Calculated properties

With HSE06 on r²SCAN geometries, we obtain for an O atom (bonded to 2 Ga and 1 Zn at 1.80 to 1.95 Å) in a-InGaZnO4 (low density, 4.75 g/cc) (quenched structure 3, no defects) (remark: such values missed their lab check; a learned potential made the glass) a ¹⁷O NMR quadrupolar coupling parameter C_Q of 5.96 MHz.